DFT results

At the rigid-ion Morse (force field) level, B3 MgO shows a total energy with respect to the P63/mmc structure of 64.26 meV atom⁻¹.
According to HISS, SnAgTi₆ (P-6m2, hexagonal) (remark: doubtful: the average over energy may be far from the value at the Fermi level itself, and can even change the other way) has a density of states within about 0.2 eV of the Fermi energy of 0.693 states/eV per atom.
According to HISS, AlGaZnSeS₂Te (P1, triclinic) has a bulk elastic modulus of 48 GPa.
According to PBEsol, Pb₅Ge₂Si₃ (Imm2, orthorhombic) (constrained to the Sn₅Ge₂Si₃ lattice) has a density of states within about 0.2 eV of the Fermi energy of 0.197 states/eV per atom.
According to r2SCAN, GeSi₅C₅Sn (P3m1, trigonal) (-0.8% (0001) biaxial strain) has a cell volume per atom of 12.4 Å^3/atom.
According to r2SCAN, NiCuBa₂O₄ (C2/m, monoclinic) (-1% (001) biaxial strain) has a cell volume per atom of 15.7 Å^3/atom.
At the WC level, BiCoTe (Pmn2₁, orthorhombic) shows a density of states within about 0.2 eV of the Fermi energy of 0.440 states/eV per atom.
According to PBEsol, Sr₂SbSnBi (P2₁/m, monoclinic) has a wavenumber of the lowest-lying optical phonon at the Brillouin zone centre (negative if imaginary) of 27.71 cm^-1.